F4 Pd1 in Fdd2, #43 by r2SCAN => elastic tensor component C11 74.6 GPa, elastic tensor component C12 51.1 GPa, elastic tensor component C13 22.1 GPa, elastic tensor component C22 96.0 GPa, elastic tensor component C23 32.4 GPa, elastic tensor component C33 35.4 GPa
O7 P2 V1 in P2_1, #4 by r²SCAN+U and HSE06 => elastic tensor component C46 -22.2 GPa
Li1 Mo1 O4 Rb1 in Cc, #9 by r2SCAN => elastic tensor component C44 14.9 GPa, elastic tensor component C55 16.4 GPa, elastic tensor component C66 12.3 GPa, elastic tensor component C15 -4.5 GPa, elastic tensor component C25 -1.0 GPa, elastic tensor component C35 -4.8 GPa
Ag2 Si1 Te3 in Cc, #9 by r²SCAN+rVV10 and r²SCAN => elastic tensor component C44 14.0 GPa, elastic tensor component C55 7.7 GPa, elastic tensor component C66 13.8 GPa, elastic tensor component C15 11.5 GPa, elastic tensor component C25 -2.5 GPa, elastic tensor component C35 0.5 GPa
Al1 O4 P1 in P2_1, #4 by r2SCAN => elastic tensor component C11 44.4 GPa, elastic tensor component C12 10.0 GPa, elastic tensor component C13 11.4 GPa, elastic tensor component C22 52.1 GPa, elastic tensor component C23 -7.2 GPa, elastic tensor component C33 38.5 GPa
Lu1 O3 Y1 in C2, #5 by r2SCAN => elastic tensor component C44 78.6 GPa, elastic tensor component C55 58.9 GPa, elastic tensor component C66 78.5 GPa, elastic tensor component C15 0.3 GPa, elastic tensor component C25 0.0 GPa, elastic tensor component C35 0.2 GPa
Bi3 O16 V4 Y1 in C222, #21 by r2SCAN => elastic tensor component C44 85.0 GPa, elastic tensor component C55 40.2 GPa, elastic tensor component C66 40.4 GPa
As1 B3 O6 in C2, #5 by r2SCAN => elastic tensor component C46 -5.9 GPa
Al1 In1 Te4 Zn1 in I-4, #82 by r²SCAN+rVV10 and r²SCAN => elastic tensor component C11 50.2 GPa, elastic tensor component C12 22.5 GPa, elastic tensor component C13 27.6 GPa, elastic tensor component C33 49.5 GPa, elastic tensor component C44 27.8 GPa, elastic tensor component C66 24.3 GPa
ordered Ga0.875Al0.125P in F-43m, #216 by r2SCAN => elastic tensor component C11 141 GPa, elastic tensor component C12 61.5 GPa, elastic tensor component C44 72.1 GPa
C1 Co1 Na3 O7 P1 in P2_1, #4 by r²SCAN+U and HSE06 => elastic tensor component C11 112 GPa, elastic tensor component C12 28.4 GPa, elastic tensor component C13 50.9 GPa, elastic tensor component C22 119 GPa, elastic tensor component C23 60.0 GPa, elastic tensor component C33 154 GPa
LiCrP2O7 in P21 by r²SCAN+U and HSE06 => elastic tensor component C46 -16.5 GPa